We ran r2SCAN+rVV10 on monoclinic Na3PaI2Cl6 (#12) and found that its closest Pa–Cl contact distance is 2.55 Å and its closest Na–I contact distance is 2.97 Å. We ran r2SCAN meta-GGA on tetragonal RbBiCu2F8 (#97) and found that its closest Cu–F contact distance is 1.89 Å, its closest Bi–F contact distance is 2.37 Å and its closest Rb–F contact distance is 2.76 Å. When triclinic Pb2HgCrO6 (#2) is calculated with r2SCAN+rVV10, the closest Cr–O contact distance is 1.64 Å, the closest Hg–O contact distance is 1.99 Å and the closest Pb–O contact distance is 2.25 Å. When monoclinic Fe5Pd7 (#12) is calculated with r2SCAN meta-GGA, the Fe–Fe nearest-neighbor distance is 2.55 Å, the closest Fe–Pd contact distance is 2.59 Å and the Pd–Pd nearest-neighbor distance is 2.71 Å. When Na2SnGeSe4 (Pmn21) is calculated with r2SCAN+rVV10, the closest Ge–Se contact distance is 2.36 Å, the closest Sn–Se contact distance is 2.63 Å and the closest Na–Se contact distance is 2.82 Å. When monoclinic Au3GeP7 (#11) is calculated with r2SCAN meta-GGA, the P–P nearest-neighbor distance is 2.19 Å, the closest Au–P contact distance is 2.41 Å and the closest Ge–P contact distance is 2.48 Å. We ran r2SCAN meta-GGA on TmTc2 (P63/mmc) and found that its Tc–Tc nearest-neighbor distance is 2.57 Å and its closest Tm–Tc contact distance is 3.11 Å. We ran r2SCAN+rVV10 on tetragonal ordered Ba0.75Sr0.25Cl2 (#139) and found that its closest Sr–Cl contact distance is 3.05 Å and its closest Ba–Cl contact distance is 3.14 Å. When Ni2Cu8Zn (C2/m) is calculated with r2SCAN meta-GGA, the Cu–Cu nearest-neighbor distance is 2.49 Å, the closest Ni–Cu contact distance is 2.51 Å and the closest Ni–Zn contact distance is 2.52 Å. When orthorhombic Ca3Ga2Ge2 (#71) is calculated with r2SCAN meta-GGA, the Ga–Ga nearest-neighbor distance is 2.41 Å, the closest Ga–Ge contact distance is 2.49 Å and the closest Ca–Ga contact distance is 3.12 Å. We ran r2SCAN meta-GGA on tetragonal La2AuGa4Al3 (#115) and found that its closest Ga–Al contact distance is 2.49 Å, its closest Au–Ga contact distance is 2.63 Å and its closest La–Ga contact distance is 3.33 Å. We ran r2SCAN meta-GGA on tetragonal Li2LaPuO2Se2 (#99) and found that its closest Pu–O contact distance is 2.34 Å, its closest La–O contact distance is 2.38 Å and its closest Li–Se contact distance is 2.54 Å.